Calculated properties

Al5Co2Ru3 [No. 10] was studied in MACE-MPA-0 (machine-learned potential), where its volume equals 12.9 Å³/atom.
AgIr2In3 [No. 123] (lattice parameters set to Cd3Ir2Ag values) was studied in PBEsol, where its calculated band gap equals 0.00 eV.
Au2BaO4 [No. 88] (uniaxial [001] strain of +2.4%, laterally clamped) was studied in r²SCAN, where its lowest optical phonon at the zone centre (negative if imaginary) equals 81.86 cm⁻¹, its mean electronic relative permittivity equals 5.951 and its long-wavelength refractive index (mean over directions) equals 2.439.
Ga3Cu3SiSe8 [No. 81] was studied in PET-OMAD-S (machine-learned potential), where its lowest optical phonon at the zone centre (negative if imaginary) equals 57.09 cm⁻¹.
Hf2TiTe6 [P-3m1] (-1% biaxial strain in the (0001) plane) was studied in r2SCAN+D3(BJ)-ATM, where its density of states within about 0.2 eV of the Fermi level equals 0.301 states/eV per atom, its energy relative to the unstrained cell equals 1.942 meV/atom and its mean in-plane stress, positive in tension equals -1.024 GPa.
SnCu5 [No. 10] was studied in LDA, where its density of states within about 0.4 eV of the Fermi level equals 0.278 states/eV per atom.
ZnS [P3m1] (+5.4% shear strain between [0001] and [1-100]) was studied in Stillinger-Weber (force field), where its energy relative to the unstrained cell equals 4.033 meV/atom and its shear stress equals 1.304 GPa.
Within PBEsol, Au7Pd2 [No. 162] is found to have a bulk modulus of 183 GPa.